{"compound": "the gas-phase dissociative electron attachment e⁻ + GeCl4(py) → GeCl3(py) + Cl⁻", "system": "py: pyridine", "method": "ωB97M-V//ωB97X-D3(BJ)", "remark": "not checked against measurements", "thermodynamic energy threshold E_thr at 0 K [eV]": -0.27}
{"compound": "gas-phase dissociation TiCp(OMe)2⁺ → Ti(OMe)2⁺ + Cp", "method": "ωB97M-V//ωB97X-D3(BJ)", "remark": "not checked against measurements", "reaction energy for dissociation at 0 K [eV]": 3.86}
{"compound": "NH2- and H-covered AlN(10-10), each outermost Al bearing one NH2 and each outermost N one H", "system": "reaction N-H* + AlEt3 → N-AlEt2* + C2H6 (first ligand exchange), 0.93 nm² surface cell", "method": "HSE06-D3(BJ)//r²SCAN+rVV10", "remark": "r2SCAN+rVV10 missed its lab check on barriers", "forward reaction barrier from the adsorbed state [eV]": 1.11, "transition-state energy relative to the separated reactants [eV]": -0.61, "activation energy of the reverse reaction starting from the adsorbed products [eV]": 2.10}
{"compound": "single gas-phase pair of neutral O and Si atoms", "system": "for the lowest state found, signed by the polarity of the silicon end", "method": "scalar-relativistic r²SCAN", "μ(R = 0.8 Å) [D]": 1.10, "μ(R = 0.9 Å) [D]": 1.35, "μ(R = 1 Å) [D]": 1.52, "μ(R = 1.1 Å) [D]": 1.74, "μ(R = 1.2 Å) [D]": 2.01, "μ(R = 1.3 Å) [D]": 2.30}
{"compound": "In (single atom) / free-standing pristine 1L 1T-TiS2", "method": "HSE06+rVV10 on r²SCAN+rVV10 geometries", "remark": "not checked against measurements; assumes that the spin changes freely", "barrier to cross the sheet from its landing position [eV]": 4.13}
{"compound": "amorphous ternary oxide containing gallium and zinc in a mole ratio of 5 to 1", "system": "O atom (neighbours Ga at 1.83 Å (which has 4 O), Ga at 1.88 Å (4 O), Ga at 1.94 Å (3 O); 2.7 Å from the defect) at an O vacancy (charge +1; the missing O was bonded to 3 Ga; nearest metals Ga at 1.8 Å, Ga at 1.9 Å, Ga at 2.9 Å, Zn at 3.7 Å and Ga at 3.7 Å)", "method": "HSE06 on r²SCAN geometries", "remark": "not checked against measurements; a learned potential made the glass; this form is never the stable one in HSE06", "¹⁷O Fermi contact term [MHz]": -93.0, "smallest-magnitude principal component of the oxygen-17 hyperfine interaction [MHz]": -84.0, "intermediate-magnitude principal component of the oxygen-17 hyperfine interaction [MHz]": -84.0, "largest-magnitude principal value of the ¹⁷O hyperfine tensor [MHz]": -110}
{"compound": "NiSi(111) slab with Ni/Si termination carrying adsorbed Ni(CH3CH(CH3)NCHCHNC(CH3)CH3)", "method": "rev-vdW-DF2", "remark": "this method missed its lab check", "ΔE_form (ref. Ni(s), CH4(g), NH3(g), H2(g)) [eV]": 5.37}
{"compound": "N on O's site in amorphous In-Zn oxide (In:Zn = 1:3)", "system": "at an O site originally bonded to Zn at 2.02 Å, In at 2.11 Å, In at 2.11 Å, In at 2.45 Å", "method": "DD-PBE0", "remark": "a learned potential made the glass; not checked against measurements, and a related check on crystals missed; one site in one model", "(+1/-1) defect level below the bottom of the conduction band [eV]": 0.83, "(+1/-1) defect level above the top of the valence band [eV]": 1.95}
{"compound": "H3PO4-assisted hydrolysis of the Si–N bond in the silicon nitride cluster model Si(NH2)3-NHSiH3 in aqueous solution", "system": "microsolvated by 3 extra waters, 1 mol/L etchant, associative route", "method": "r²SCAN-D4/SMD//B3LYP-D4", "remark": "this method missed its lab check", "ΔG(TS5) vs. separated reactants (H transfer, 25 °C) [kJ/mol]": -42.9, "ΔG for forming the fifth intermediate, an adduct, from the separate reactants at 25 °C [kJ/mol]": -49.3, "free-energy change at 25 °C on going from the separated reactants to the sixth transition state (cleavage of the Si-N bond) [kJ/mol]": -25.8, "Gibbs free energy of the product complex relative to the separated reactants at 25 °C [kJ/mol]": -127.8}
{"compound": "reaction Ti(N(CH3)2)2Cl2* + Al* → Ti(N(CH3)2)2Cl* + AlCl* on Al-terminated γ-TiAl(110)", "method": "harmonic transition-state theory on r²SCAN+rVV10//rev-vdW-DF2", "remark": "the same calculation in rev-vdW-DF2 missed its lab check on barriers; the slab's lower magnetic state isn't used", "log₁₀(k1/s⁻¹), forward step, per site with θ = 1 for each adsorbed reactant, T = 200 °C": 8.1, "log₁₀(k1/s⁻¹), forward step, per site with θ = 1 for each adsorbed reactant, T = 300 °C": 8.9, "log₁₀(k1/s⁻¹), forward step, per site with θ = 1 for each adsorbed reactant, T = 400 °C": 9.5, "log₁₀(k_−1/s⁻¹), reverse step, per site with θ = 1 for each reacting adsorbate, T = 300 °C": 0.6}
{"compound": "the gas-phase dissociative ionization e⁻ + ZrCl3(OSiH3) → ZrCl3 + SiH3O⁺ (rearranged) + 2 e⁻", "method": "B2GP-PLYP-D3(BJ)//ωB97X-D3(BJ)", "remark": "not checked against measurements", "thermodynamic energy threshold E_thr at 0 K [eV]": 11.96}
{"compound": "a Ga dangling bond (backed by three N) near the interface of Al2O3 on Al0.25Ga0.75N(0001)", "system": "0.9 Å into the Al0.25Ga0.75N from interface 1, the Ga face, (0001), of Al0.25Ga0.75N against Al2O3, total charge 0, reaction: Ga• + NH3 → Ga-NH2 + H", "method": "r2SCAN", "remark": "one path at one site in one model; the released atom ends up bonded, not free; not checked against measurements", "barrier height for the reverse reaction [eV]": 0.38}
{"compound": "NdLuO3 with the ilmenite structure", "system": "zero applied stress", "method": "PBEsol", "remark": "not checked against measurements; the ilmenite-type cell's phonons weren't tested", "energy with the perovskite phase taken as zero [meV per formula unit]": 266.1}
{"compound": "β-Si3N4", "space_group": "P63/m", "system": "Zr on Si's site, neutral", "method": "r2SCAN", "Zr off-site displacement Δr [Å]": 0.16}
{"compound": "hydroxylated α-Al2O3(0001), with 15.3 bridging OH per nm²", "system": "band of the O-H stretch of weakly hydrogen-bonded OH bonded to two Al (the higher in wavenumber of 2 such; 2 modes per cell) at the reacting site after the step O-H* + MoOCl4 → O-MoOCl3* + HCl, 1.4 nm² cell", "method": "rev-vdW-DF2", "remark": "such values missed their lab check in r2SCAN+rVV10; the product may have lower forms", "intensity-weighted harmonic frequency ΣI_iω_i/ΣI_i [1/cm]": 3562}
{"compound": "gas-phase reaction Te(OEt)2 → TeH(OEt) + MeCHO", "method": "transition-state theory on ωB97M-V//PBE0-D3(BJ)", "remark": "not checked against measurements", "base-10 logarithm of the high-pressure limiting rate constant (in s⁻¹) at 200 °C": -7.6, "base-10 logarithm of the high-pressure limiting rate constant (in s⁻¹) at 300 °C": -3.9, "base-10 logarithm of the high-pressure limiting rate constant (in s⁻¹) at 400 °C": -1.3}
{"compound": "clean InN(10-10)", "system": "reaction Sc (adatom) + In (top layer) → Sc (top layer) + In (adatom) (incorporation of an adatom), 1.61 nm² cell", "method": "HSE06-D3(BJ)//r²SCAN+rVV10", "remark": "not checked against measurements; its electronic state is in doubt", "energy of incorporation, negative when favorable [eV]": -1.83}
{"compound": "MoSi2", "space_group": "I4/mmm, tetragonal", "system": "Ni_Si center", "method": "RPBE + defect scattering theory", "remark": "not checked against measurements; only the initial slope, as a whole at.% may add far less; may not be converged with the cell's size; it's magnetic in only some functionals", "direction-averaged residual resistivity per atomic percent in the dilute limit [μΩ cm per at.%]": 206}
{"compound": "CH2N(CH2)CH2C(CH2)O* fragmentation step giving CH2C(CH2)O* + CH2NCH2* on an Cu(111) slab", "method": "rev-vdW-DF2", "remark": "not checked against measurements", "energy change of the surface reaction, each species adsorbed on its own [eV]": -0.03}
{"compound": "an isolated pair of neutral K and Ti atoms", "system": "lowest electronic state found, the interaction energy over the bare nuclei's repulsion", "method": "scalar-relativistic r²SCAN", "remark": "not checked against measurements; r2SCAN's free Ti atom has a configuration that isn't the lowest in CCSD(T)", "V(r)/[Z₁Z₂e²/(4πε₀r)] at a separation of 0.8 Å": 0.0260, "V(r)/[Z₁Z₂e²/(4πε₀r)] at a separation of 0.9 Å": 0.0184, "V(r)/[Z₁Z₂e²/(4πε₀r)] at a separation of 1 Å": 0.0138, "V(r)/[Z₁Z₂e²/(4πε₀r)] at a separation of 1.1 Å": 0.0104, "V(r)/[Z₁Z₂e²/(4πε₀r)] at a separation of 1.2 Å": 0.00775, "V(r)/[Z₁Z₂e²/(4πε₀r)] at a separation of 1.3 Å": 0.00576}
{"compound": "thermal ALD of Mo on Mo(110) from MoH2(EtCp)2, then H2O", "system": "doses: 10 Pa for 2 s then 100 Pa for 10 s, with 5 s purges", "method": "a mean-field microkinetic model on rev-vdW-DF2 (worse than guessing on published processes)", "remark": "this model missed its lab check; the precursor already loosens a ligand as it lands; the model has no sink for the precursor's carbon, so any that stays limits growth; saturation is unsure, as dense layers rebuild the surface; no growth of Mo, with solid C favoured; that may be false, as this functional puts deposition too far uphill", "net per-cycle Mo growth at 300 °C [atoms/nm²]": 0.00}
{"compound": "SiO2 on Si(001) under 1.5% biaxial tension", "system": "O atom (bonded to 2 Si at 1.61 to 1.62 Å with an angle of 156°; 3.7 Å from the defect's centre; 2.1 Å into the amorphous SiO2 from the interface) at a Si dangling bond (backed by three Si) (charge 0; spin moment 1 μB; 0.9 Å into the Si from the interface) in a stack", "method": "r²SCAN ΔSCF on HSE06 geometries", "remark": "atoms' shifts narrowly missed their lab check; one small model of the interface; the mean of any spin-split line", "ΔEB(O 1s) referenced to the average line position inside the a-SiO2 layer without the defect [eV]": -0.09}
{"compound": "oxygen vacancy (V_O) in amorphous indium gallium zinc oxide with In:Ga:Zn = 1:1:2", "system": "162-atom model no. 7", "method": "r²SCAN + transition-state theory", "remark": "a learned potential made the glass; not checked against measurements; corrected for the glass's own relaxation", "log10 D_eff [cm²/s] (T = 100 °C, EF = CBM, trapping at q = 0)": -20.5, "log10 D_eff [cm²/s] (T = 200 °C, EF = CBM, trapping at q = 0)": -16.6, "log10 D_eff [cm²/s] (T = 300 °C, EF = CBM, trapping at q = 0)": -14.1, "log10 D_eff [cm²/s] (T = 400 °C, EF = CBM, trapping at q = 0)": -12.4}
{"compound": "Ru", "space_group": "P63/mmc", "system": "H migration by the interstitial mechanism, no tunneling, direction unspecified", "method": "r²SCAN + harmonic transition-state theory", "remark": "this method missed its lab check on activation energies", "diffusion coefficient ratio D(²H)/D(¹H) at 100 °C": 1.32, "diffusion coefficient ratio D(²H)/D(¹H) at 400 °C": 0.94, "diffusion coefficient ratio D(²H)/D(¹H) at 800 °C": 0.80}
{"compound": "wurtzite GaN", "space_group": "P63mc", "system": "interstitial H, charge +1, C3v symmetry, local vibrational mode: the 2nd highest of 2, mostly of atoms other than the defect's H, 2-fold degenerate, in a phonon gap", "method": "PBEsol at r²SCAN's lattice", "remark": "its lab check passed, but had no case like this", "wave number within the harmonic approximation [1/cm]": 490}
{"compound": "α-quartz GeO2", "space_group": "P3121, trigonal", "system": "Li_i center", "method": "DD-RSH-CAM", "remark": "a lower state may be missing; a further charge may be stable; this method missed its lab check", "maximum stable charge state [e]": 1, "minimum stable charge q_min [e]": 0.00}
{"compound": "SiH2Cl2 adsorbed on Si(100)-(2×1), with one OH and one H on each dimer, and every OH on the same side of the row", "system": "coverage 0.85 per nm², intact", "method": "ωB97M-V//r²SCAN+rVV10", "remark": "not checked against measurements", "electronic adsorption energy ΔE_ads, exothermic negative [eV]": -0.52}
{"compound": "a-InGaZnO4 obtained at a quenching rate of 3 K ps⁻¹", "system": "Ga atom (bonded to 5 O; 3.82 Å from the defect) at interstitial H (charge +1; as a hydroxyl; nearest metals Ga at 2.3 Å, Zn at 2.4 Å, Zn at 2.5 Å, Ga at 2.6 Å and Zn at 3.2 Å)", "method": "LAK on r²SCAN geometries", "remark": "such values missed their lab check; a learned potential made the glass", "nuclear quadrupole coupling constant C_Q of ⁷¹Ga [MHz]": -6.8}
{"compound": "gas-phase reaction Al(Me-amd)(CH3)2 → Al(CH3NC(CH3)NCH2)(CH3)2 + H", "system": "Me-amd: N,N'-dimethylacetamidinate", "method": "a collision-limit estimate on ωB97M(2)//PBE0-D3(BJ) with Lindemann falloff", "remark": "not checked against measurements", "log10 of the upper limit to the rate constant in s⁻¹ at 300 °C in 100 Pa of N2": -17.1}
{"compound": "amorphous In-Ga-Zn oxide (In:Ga:Zn = 10:1:1)", "system": "In atom (bonded to 5 O; to 6 O without the defect; 2.90 Å from the defect) at interstitial H (charge -1; as H on metal; nearest metals In at 1.8 Å, In at 2.1 Å, In at 2.9 Å, In at 2.9 Å and In at 3.2 Å)", "method": "HSE06 on r²SCAN geometries", "remark": "such values missed their lab check, which had only other elements; a learned potential made the glass; usually not the lowest form at this charge", "¹¹⁵In NMR quadrupolar coupling parameter C_Q [MHz]": -314}
{"compound": "2H-MoS2", "space_group": "P63/mmc", "system": "C on S's site next to N on S's site, 2H polytype, at the measured lattice, charge -1, atom: Mo with 1 C at 2.02 Å, 1 N at 2.04 Å and 4 S at 2.38 to 2.39 Å, 2.0 Å from the defect", "method": "r2SCAN", "Mo Bader charge q (ground state) [e]": 1.43, "Δq_Bader(Mo) relative to the pristine bulk [e]": 0.17}
{"compound": "zinc-blende SiGe", "space_group": "F-43m, cubic", "system": "C_Si-v_Si, atomically ordered alloy, net magnetization 0 μB/cell (q = 0), 1 μB/cell (q = -1)", "method": "DD-r²SCAN", "remark": "the same atoms are lower as another defect; the spin is unsure; a lower electronic state was found; such values missed their lab check", "reorganization energy in charge state 0, from the optimized geometry of charge state -1 [eV]": 0.20, "HR factor, q = 0, starting at the q = -1 geometry": 20, "effective vibrational energy ħΩ of the charge 0 state along the 0/-1 configuration coordinate [meV]": 10, "reorganization energy in charge state -1, from the optimized geometry of charge state 0 [eV]": 0.15, "HR factor, q = -1, starting at the q = 0 geometry": 16, "effective vibrational energy ħΩ of the charge -1 state along the 0/-1 configuration coordinate [meV]": 9}